With LDA on r2SCAN+rVV10 geometries, we obtain for a slab model of the monoclinic Hf₀.₅Zr₀.₅O₂ (100) surface (P21/c, free-standing, 12 cation layers) (Hf and Zr alternating from plane to plane, clean and uncapped) (remark: not checked against measurements) a surface energy σ (mean of both faces) of 1.92 J m-2, a ΔE vs. bulk monoclinic (P21/c) of 273.4 meV per cation and a size of the vacuum-level shift from one face to the other of 0.00 eV.

Calculations on a free-standing (010) film of 6 cation layers cut from polar orthorhombic (Pca21) ZrO2 (polar axis c, at +1.5% biaxial strain, bare) with r2SCAN on r2SCAN+rVV10 geometries (remark: not checked against measurements; it may have no barrier to the lower form; only metastable) yield a surface energy σ (mean of both faces, relative to the equally strained crystal) of 1.79 J m-2, an energy with respect to strain-free monoclinic bulk (P21/c) of 574.9 meV per cation and a size of the vacuum-level shift from one face to the other of 0.00 eV.

Calculations on an isolated HfO₂(010) slab of 2 cation layers cleaved from the bulk polar orthorhombic Pmn21 phase (indices based on a 3.4 × 5.1 × 3.8 Å unit cell, bare surfaces) with one-shot HSE06 on r2SCAN+rVV10 orbitals and geometries (remark: not checked against measurements) yield a surface energy σ (mean of both faces) of 0.74 J m-2, a ΔE vs. bulk monoclinic (P21/c) of 730.9 meV per cation and a relative energy of the parent bulk polymorph, referenced to bulk monoclinic P21/c of 136.2 meV per cation.

With r2SCAN+rVV10, we obtain for a freestanding TiO₂ thin film with (001) surfaces and 4 cation layers derived from the orthorhombic α-PbO₂-type structure (Pbcn) (indices based on a 4.5 × 5.5 × 4.9 Å unit cell, bare surfaces) (remark: not checked against measurements) a surface energy σ (mean of both faces) of 1.51 J m-2 and a size of the vacuum-level shift from one face to the other of 0.00 eV.

With r2SCAN on r2SCAN+rVV10 geometries, we obtain for a (100)-cut slab of θ-Al₂O₃ (C2/m) with 6 cationic layers and vacuum on both sides (2 H₂O adsorbed per side per 33 Å², (2×1) surface unit cell, indices of the 11.8 × 2.9 × 5.6 Å bulk cell) (remark: the same calculation in r2SCAN+rVV10 missed its lab check) a surface energy σ (mean of both faces, relative to the crystal and free H2O at 0 K) of 0.04 J m-2 and a binding energy per adsorbed H₂O relative to the pristine film (negative for favorable binding) of -0.764 eV.

Calculations on the (100) facet of Mo₃Si (trimolybdenum silicide) (space group Pm3̄n, no. 223) (outer planes as cut: Mo/Mo2Si/Mo/Mo2Si at depths of 0.0/1.2/2.4/3.7 Å) with rev-vdW-DF2 (remark: not checked against measurements) yield a surface energy σ (at mid-range chemical potentials) of 3.23 J m-2, a surface energy σ (Si-poor limit) of 3.20 J m-2 and a surface energy σ (Si-rich limit) of 3.25 J m-2.

Calculations on the (530) facet of WSi₂ (tungsten disilicide) (C11b structure, unreconstructed, vicinal to (110)) with r2SCAN+rVV10 on rescaled PBEsol geometries (remark: not checked against measurements) yield a surface energy σ of 2.88 J m-2.